* Sr4AlIn3Sn4 (P3m1): r²SCAN mixing enthalpy with respect to P63/mmc SrInSn and P63/mmc SrAlSn 6.406 meV per atom